Computed values

LiPdH (space group P4/mmm), neutral vacant Li site (Va_{Li}), 48-atom supercell
functional: BEEF-vdW
density of states N(E) averaged over approximately EF ± 0.4 eV: 0.138 states/eV per atom

Cu4Zn3 (space group I4/mmm)
functional: rMS-RPBEl
density of states N(E) averaged over approximately EF ± 0.4 eV: 0.261 states/eV per atom

La₂Pt₃Sn (space group P6₃/mmc), Sn-site Al (Al_{Sn}), 1 out of 6
functional: r²SCAN
density of states N(E) averaged over approximately EF ± 0.4 eV: 0.652 states/eV per atom

Co₄AgSe₈ (space group F4̄3m)
functional: r2SCAN+rVV10
density of states N(E) averaged over approximately EF ± 0.4 eV: 0.531 states/eV per atom

Ta₄Al₃ (space group P6/mmm), Ta-site W (W_{Ta}) (8-fold site), 1 out of 16
functional: optB86b-vdW
density of states N(E) averaged over approximately EF ± 0.4 eV: 0.758 states/eV per atom

VB (space group Pnma), neutral vacant B site (Va_{B}), 32-atom supercell
functional: HSE06
density of states N(E) averaged over approximately EF ± 0.4 eV: 0.283 states/eV per atom

Ca₂Au₂PSb (space group P3m1), Sb-site S (S_{Sb}), 1 out of 9
functional: HSE06
density of states N(E) averaged over approximately EF ± 0.4 eV: 0.217 states/eV per atom

TaPtCu₄ (space group F4̄3m)
functional: r²SCAN
remark: doubtful: the average over energy may be far from the value at the Fermi level itself, and can even change the other way
density of states N(E) averaged over approximately EF ± 0.4 eV: 0.421 states/eV per atom

NiAs-type ScTe (space group P63/mmc)
functional: r2SCAN+SOC
density of states N(E) averaged over approximately EF ± 0.4 eV: 0.749 states/eV per atom

PtNiCu₂Al₆ (space group P3m1)
functional: HSE06
density of states N(E) averaged over approximately EF ± 0.4 eV: 0.160 states/eV per atom

orthorhombic SrCuO₂, Sr-site Y (Y_{Sr}), 1 out of 8
functional: r2SCAN+SOC
density of states N(E) averaged over approximately EF ± 0.4 eV: 0.223 states/eV per atom

2H-NbSe₂
functional: r2SCAN+D3(BJ)
density of states N(E) averaged over approximately EF ± 0.4 eV: 0.707 states/eV per atom